Simulation summary

An O atom (bonded to 4 In; 3.87 Å from the defect) at interstitial H (charge +1; as a hydroxyl; nearest metals Zn at 2.4 Å, In at 2.6 Å, In at 2.7 Å, In at 3.0 Å and In at 3.1 Å) in a-In-Zn-O (cation ratio In:Zn = 5:1) was studied in r²SCAN (remark: such values missed their lab check; a learned potential made the glass), where its quadrupole coupling C_Q of ¹⁷O equals 2.94 MHz and its field-gradient asymmetry η equals 0.29.
An N atom (in H3N2; bonded to 2 H and N, and to Ti of the surface; accepting an H bond from O) of the adsorbed product of the step OH* + N2H4 → NHNH2* + H2O on hydroxylated anatase TiO2(001), with 4.7 terminal OH per nm² (coverage 0.78 per nm²) was studied in HSE06 ΔSCF on r2SCAN+rVV10 geometries (remark: the real surface's full reconstruction is left out; the product may have lower forms), where its core-level N 1s binding energy (from the vacuum level of the adsorbate-free surface, calibrated to one measured line) equals 406.38 eV.